Crystal & Case & Theory & Remark & Mean anion–cation relative displacement [Å] & Anion effective charge Z_eff averaged over its displacement [e] \\
\hline
Pca2₁ ZrO2 with 3.12% Ca on cation sites, compensated by vacancies on 1.56% of O sites & uniform cation-plane-crossing switching path through Pbcm (oxygen crosses), (001) film, ε_biax = -1%, one quasirandom Zr31CaO63 cell & r2SCAN+rVV10 & - & 0.697 & -1.97 \\
magnesium- and tantalum-codoped wurtzite AlN, with 16.7% and 8.33% of cation sites occupied, respectively & Al36Mg8Ta4N48 SQS (one configuration), (0001) film strained biaxially by +2%, homogeneous +P to -P or reverse switching through the layered hexagonal structure & r2SCAN+rVV10 & - & 1.064 & -3.08 \\
Pca2₁ ZrO2 with 6.25% Gd on cation sites, compensated by vacancies on 1.56% of O sites & uniform cation-plane-crossing switching path through Pbcm (oxygen crosses), (111) film, ε_biax = -2%, one quasirandom Zr30Gd2O63 cell & r2SCAN+rVV10 & the polar phase is strongly distorted & 0.804 & -1.99 \\
polar orthorhombic (Pca21) Hf0.5Zr0.5O2 with Mg on 3.12% of the cation sites and compensating vacancies on 1.56% of the O sites & (111) film at +1% biaxial strain, one quasi-random Zr16Hf15MgO63 cell, uniform polarization reversal with the polar and spacer layers swapping roles & r2SCAN+rVV10 & - & 0.529 & -1.96 \\
polar orthorhombic ZrO2 (space group 29) with a cation-site Si fraction of 6.25% & (001) thin film, in-plane biaxial strain -3%, one Zr30Si2O64 quasirandom supercell, homogeneous ferroelectric switching along the polar/spacer layer-exchange path & r2SCAN+rVV10 & - & 0.567 & -2.03 \\
Pca2₁ ZrO2 with 6.25% B on cation sites, compensated by vacancies on 1.56% of O sites & fully relaxed, one Zr30B2O63 SQS, uniform switching through the tetragonal P4_2/nmc structure & r2SCAN+rVV10 & the tetragonal structure is distorted & 0.483 & -2.02 \\
polar orthorhombic ZrO2 (Pca21) with clustered Ge dopants on 12.5% of the cation sites & stress-free conditions, Zr28Ge4O64 computational cell, concerted polarization reversal of the whole cell via the tetragonal state & r2SCAN+rVV10 & - & 0.400 & -1.92 \\
In/Nb co-substituted Pca2₁ Hf0.5Zr0.5O2 (In on 12.5% of cation sites, Nb on 12.5% of cation sites) & stress-free boundary conditions, one quasirandom Hf12Zr12In4Nb4O64 simulation cell, whole-cell polarization switching that swaps polar and spacer layers & r2SCAN+rVV10 & - & 0.570 & -1.96 \\
polar orthorhombic (Pca21) ZrO2 with Mn on 6.25% of the cation sites and compensating vacancies on 3.12% of the O sites & stress-free, one quasi-random Zr30Mn2O62 cell, uniform polarization reversal with the polar and spacer layers swapping roles & r2SCAN+rVV10 & - & 0.526 & -1.98 \\
polar orthorhombic (Pca21) Hf0.5Zr0.5O2 with Gd on 3.12% of the cation sites, Ga on 3.12% of the cation sites and compensating vacancies on 1.56% of the O sites & stress-free, one quasi-random Hf15Zr15GdGaO63 cell, uniform polarization reversal with the polar and spacer layers swapping roles & r2SCAN+rVV10 & - & 0.523 & -1.96 \\
polar orthorhombic ZrO2 whose cation sites are 6.25% Gd and 3.12% Si, with 1.56% of the O sites vacant to compensate & fully relaxed, one Zr29Gd2SiO63 SQS, uniform shift-across (SA) switching path through Pbcm, O passing through the cation planes & r2SCAN+rVV10 & - & 0.777 & -2.01 \\
Pca2₁ ZrO2 with 3.12% Ba on cation sites, compensated by vacancies on 1.56% of O sites & uniform cation-plane-crossing switching path through Pbcm (oxygen crosses), (111) film, ε_biax = -1%, one quasirandom Zr31BaO63 cell & r2SCAN+rVV10 & - & 0.652 & -2.03 \\
polar orthorhombic ZrO2 whose cation sites are 3.12% Al and 3.12% Gd, with 1.56% of the O sites vacant to compensate & fully relaxed, one Zr30AlGdO63 SQS, uniform switching through the tetragonal P4_2/nmc structure & r2SCAN+rVV10 & - & 0.482 & -1.96 \\
Pca2₁ ZrO2 with 6.25% Sc on cation sites, compensated by vacancies on 1.56% of O sites & (111) film with εxx = εyy = -3% in the film plane, one Zr30Sc2O63 SQS supercell, all polar units switched together via the tetragonal phase & r2SCAN+rVV10 & - & 0.554 & -1.98 \\
Pca2₁ ZrO2 with 6.25% Y on cation sites, compensated by vacancies on 1.56% of O sites & (111) film with εxx = εyy = +2% in the film plane, one Zr30Y2O63 SQS supercell, all polar units switched together via the tetragonal phase & r2SCAN+rVV10 & the tetragonal structure is distorted & 0.473 & -1.96 \\
Pca2₁ HfO2 with 3.12% Ca on cation sites, compensated by vacancies on 1.56% of O sites & uniform cation-plane-crossing switching path through Pbcm (oxygen crosses), (111) film, ε_biax = +2%, one quasirandom Hf31CaO63 cell & r2SCAN+rVV10 & - & 0.745 & -2.03 \\